First-principles data

r2SCAN predicts that Ti8Mn2CoRh5 in I4/mmm (remark: doubtful: it includes the strain energy of another functional's geometry) has a mixing energy relative to Ti₄MnRh₃ and Ti₄MnCo₃ in the P4/mmm structure of -30.68 meV per atom.